{"formula": "initially bare MgO(100), with O replaced by 2 F at 11.4 per nm²", "case": "recoil ejection of MgF4 from the surface, outward-normal kick to the whole MgF4 group incl. shared ligands, 1 Mg-F and 7 F-Mg bonds to the surface, Mg 0.45 Å below the highest atom, 1.41 nm² cell, 0 K, single trajectory at 23.88 eV recoil", "xc": "r2SCAN molecular dynamics", "remark": "the fragment may still share charge with the slab where its flight was stopped", "magnetic moment within the MgF4's atomic spheres (at 7.95 fs) [μB]": 0.00, "magnetic moment within the MgF4's atomic spheres (at 15.8 fs) [μB]": 0.00, "magnetic moment within the MgF4's atomic spheres (at 24.54 fs) [μB]": 0.00, "magnetic moment within the MgF4's atomic spheres (at 34.27 fs) [μB]": 0.00, "magnetic moment within the MgF4's atomic spheres (at 44.66 fs) [μB]": 0.00, "magnetic moment within the MgF4's atomic spheres (at 57.92 fs) [μB]": 0.00}